DFT results

ωB97X-D3(BJ) gives gaseous MoH2CpCl a magnitude of the dipole moment of 3.73 D.
B2GP-PLYP-D3(BJ)//ωB97X-D3(BJ) gives the gas-phase DEA reaction RhCl4 + e⁻ → RhCl3⁻ + Cl (remark: not checked against measurements; a ground state's spin is unsure) a thermochemical reaction threshold ΔE(0 K) of -1.91 eV.
r²SCAN predicts that ZnO (P63mc) with Sc on 2.78% of the Zn sites (1.2×10²¹ cm⁻³) (periodic array of neutral dopants, at the undoped r2SCAN lattice, no spin-orbit coupling) (remark: not checked against measurements) has an E_F − E_CBM of 1.186 eV.
transition-state theory on rev-vdW-DF2//r²SCAN+rVV10 predicts that the reaction O-[C4H12NSi]* + Mo(NMe2)4 → O-Mo(NMe2)3* + [C4H12NSi]NMe2 (Mo(NMe2)4 = tetrakis(dimethylamido)molybdenum) at a full inhibitor layer of bis(dimethylamino)dimethylsilane (bound by SiMe2(NMe2)2 + H* → SiC4H12N* + C2H7N; 1.8 per nm²), less one molecule per cell, on amorphous Al2O3 with 7.2×10¹⁴ OH/cm² (cell footprint 1.11 nm², gas pressure set to 10 Pa) (remark: not checked against measurements; from a constrained structure, not a true saddle; its electronic state is in doubt; one patch of a glass that a learned potential made; the slab has a lower form; the true top may be higher; with estimated vibrations) has a log10(r_net / s⁻¹) per site at 150 °C, competing reactions neglected of -24.7, a log10(r_net / s⁻¹) per site at 250 °C, competing reactions neglected of -21.0 and a log10(r_net / s⁻¹) per site at 350 °C, competing reactions neglected of -18.5.
r²SCAN gives a Si–H defect pair (Si_Hf–H_i) in monoclinic HfO2 in P21/c, monoclinic (in the q = +1 charge state) a Q_O (Bader, single atom at r = 1.2 Å from the defect centre) of -1.51 e, a Q_O (Bader, single atom at r = 1.9 Å from the defect centre) of -1.39 e, an avg. Bader charge (2 O sites, 2.2 Å from defect center) of -1.50 e, a Q_O (Bader, single atom at r = 2.5 Å from the defect centre) of -1.29 e, a Q_O (Bader, single atom at r = 2.6 Å from the defect centre) of -1.47 e and a Q_O (Bader, single atom at r = 2.7 Å from the defect centre) of -1.30 e.
PBEsol on r²SCAN+rVV10 geometries predicts that a free-standing (112) film of 8 cation layers cut from tetragonal (P42/nmc) Hf0.5Zr0.5O2 (indexed on a 3.6 × 3.6 × 5.2 Å cell, Hf and Zr in alternate planes, with 5 H2O taken up on each face per 37 Å² cell) (remark: not checked against measurements; the film left that phase as it relaxed, and what it became depends on the search) has a slab energy in excess of the bulk crystal and free H2O at 0 K, divided by the total area of both surfaces of -1.191 J m⁻² and an energy with respect to the bulk monoclinic (P21/c) phase and isolated H2O at 0 K of -234.1 meV per cation.
DD-r²SCAN predicts that interstitial F in monoclinic ZrO2 in P21/c (net spin 1 μB at charge 0 and 0 μB at charge -1, in a metastable form at charge 0) has a configuration-coordinate difference ΔQ between the q = 0 and q = -1 equilibrium geometries of 2.84 amu^½ Å and a maximum ionic displacement between the 0 and -1 charge states of 0.25 angstrom.
r²SCAN+rVV10//rev-vdW-DF2 predicts that P(CH3)2* → PCH3* + CH3* on Cu(111) (remark: not checked against measurements) has a ΔE of reaction with adsorbates at infinite separation of 0.40 eV.
PBEsol on HSE06 geometries gives the Zr vacancy (V_Zr) in zircon (ZrSiO4) (charge -3, spin 1/2, about Cs symmetry, nucleus: O with 1 Si at 1.61 Å and 2 Zr at 2.15 to 2.30 Å, 2.73 Å from the atom with the most spin, mean of 2 alike) (remark: this charge is never the stable one; the state is in doubt) a ¹⁷O isotropic hyperfine coupling constant of -0.12 MHz, an anisotropic ¹⁷O hyperfine coupling constant b (A∥ = a + 2b) of -5.79 MHz, a ¹⁷O NQCC of -2.19 MHz and a net unpaired spin inside the atomic Voronoi polyhedron of 0.034 electrons.
r²SCAN predicts that a Ga atom (bonded to 6 O; 3.29 Å from the defect) at an O vacancy holding one H (charge +1; as H on metal; the missing O was bonded to 1 In and 2 Ga; nearest metals Ga at 1.8 Å, In at 2.0 Å, Ga at 2.7 Å, Ga at 3.0 Å and In at 3.2 Å) in amorphous oxide of In and Ga in the atomic ratio 1:1 (remark: such values missed their lab check; a learned potential made the glass) has a C_Q (e²qQ/h) of ⁷¹Ga of -12.6 MHz and a quadrupole asymmetry parameter η of 0.62.
LDA gives indium-doped ZrO2 in the polar Pca2_1 phase, In on 6.25% of cation sites with compensating V_O on 1.56% of O sites ((001)-oriented film, ε = 0% (biaxial), one Zr30In2O63 special quasirandom structure, monodomain, x1 along the long cell axis, x3 along P referenced to fluorite) (remark: not checked against measurements) a piezoelectric modulus e33 of -1.49 C/m², a piezoelectric modulus e31 of -0.98 C/m², a piezoelectric modulus e32 of -1.46 C/m², a piezoelectric modulus e15 of -0.07 C/m² and a piezoelectric modulus e24 of 0.75 C/m².
r²SCAN+rVV10 predicts that Ti(NEtMe)4 adsorbed on α-cristobalite SiO2(101) with 4.9 single silanols per nm² (undissociated, 0.61 molecules/nm²) (remark: at best metastable, as a reacted form is lower in r2SCAN+rVV10) has a surface deformation energy of 0.32 eV, an adsorbate distortion energy of 0.26 eV, an adsorbate-surface interaction energy relative to the deformed fragments of -1.83 eV and a nonlocal vdW term of the adsorption energy of -0.62 eV.
GGA-PBEsol predicts that the solute element Cu at the (0001)-oriented free surface of Ru in P63/mmc, hexagonal (Cu substituting for a mid-terrace surface Ru atom, one per 8.1 Å of step, close-packed A step (square microfacet), unreconstructed vicinal (01-19) surface, alternating A and B steps, mean terrace width 10.5 Å) (remark: converged only to about 0.04 eV) has a work function change relative to the clean surface of 0.00 eV.
ωB97M-V//ωB97X-D3(BJ) predicts that the gas-phase dissociation AsH2(tBu) → AsH2 + tBu (remark: not checked against measurements) has a ΔE_diss(0 K) of 2.38 eV.
scalar-relativistic Hartree-Fock gives a two-atom system of uncharged Sc and Tl in free space (unrestricted formalism, lowest electronic state obtained) (remark: unlike r2SCAN's) a N↑ − N↓ at 0.6 Å separation of 4, a N↑ − N↓ at 1.1 Å separation of 4, a N↑ − N↓ at 1.8 Å separation of 4, a N↑ − N↓ at 2 Å separation of 4, a N↑ − N↓ at 2.2 Å separation of 4 and a N↑ − N↓ at 2.4 Å separation of 4.
r²SCAN gives a Zn atom (bonded to 4 O; to 3 O without the defect; 3.67 Å from the defect) at an O vacancy (charge +2; the missing O was bonded to 2 In, 1 Ga and 1 Zn; nearest metals Ga at 2.2 Å, In at 2.3 Å, In at 2.6 Å, Zn at 3.7 Å and Zn at 3.7 Å) in amorphous InGaZnO4 of low density (5.53 g/cm³) (remark: such values missed their lab check; a learned potential made the glass; includes a lasting rearrangement of the glass) a zinc-67 quadrupolar coupling C_Q of -31.1 MHz and a quadrupole asymmetry parameter η of 0.65.